- LaPdTl [P31m]: DFT (r2SCAN) lattice constant a 7.995 Å, lattice constant c 4.001 Å
- Pb4SSe3 [C2/m]: DFT (r2SCAN) calculated band gap 0.7 eV
- Ta3Mo5 [I4mm]: DFT (r2SCAN) lattice constant a 4.521 Å, lattice constant c 12.84 Å
- TiPdAu(100) surface [I4mm], 8.3 Å thin film: DFT (PBEsol) calculated band gap 0.0 eV
- MnFeAl2 [I-4m2], (100) surface, 3.6 Å film: DFT (LDA) net moment 0.8 μB per atom
- TaSn2 [I4/mcm], (101) surface, 6.5 Å film: hybrid DFT (HSE06) (remark: doubtful: the cells may differ in a second way, such as a distortion that only some of them made, so their differences needn't come from the stated change) work function 4.2 eV
- Cu7GaAl4(001) surface [P-1], 6.3 Å thin film: DFT (r2SCAN) mean distance to the nearest neighbour 2.554 Å, distance between the film's outermost nuclei 4.500 Å, shortest distance between two atoms 2.538 Å
- PbSi2C3 [P3m1], neutral C-site vacancy (V_C) (site 4 of 6), 36-atom supercell, elemental reference states: rSCAN (remark: doubtful: it includes the strain energy of another functional's geometry) defect formation energy 4.1 eV
- NiPd3Cu2Sn2 [Pmmm]: MACE-MPA-0 (machine-learned potential) energy of formation -0.3 eV per atom
- AlB2-type MgB2 [P6/mmm]: HISS density of states within about 0.4 eV of the Fermi level 0.160 states/eV per atom
- MoMnFeAl [F-43m], (110) surface, 6.1 Å film: PBEsol+DMFT largest lasting moment of a d shell in the paramagnet 2.661 μB, largest instantaneous moment of a d shell 3.065 μB
- CdHgS2(100) surface [Pna2_1], 14.3 Å thin film: hybrid DFT (HSE06) ionization potential 6.3 eV
- PtN2 [Pa-3], (001) surface, 7.2 Å film: DFT (r2SCAN) surface energy -0.7 J/m²
- NaLuPo2(11-20) surface [R-3m], 6.6 Å thin film: hybrid DFT (HSE06) electron affinity 3.3 eV
- Au2AgInSb(11-20) surface [P3m1], 6.4 Å thin film: DFT (r2SCAN) mean distance to the nearest neighbour 2.755 Å, distance between the film's outermost nuclei 5.283 Å, shortest distance between two atoms 2.679 Å
- Hf8TeSeS2 [Imm2]: r2SCAN+SOC density of states within about 0.4 eV of the Fermi level 0.417 states/eV per atom